- amorphous InGaZnO4 (cooled at 3 K/ps), O atom (bonded to 3 In and 1 Zn at 2.05 to 2.23 Å), defect-free, quenched sample 4: r2SCAN with semicore states (remark: such values missed their lab check; a learned potential made the glass) ¹⁷O NMR quadrupolar coupling parameter C_Q 2.21 MHz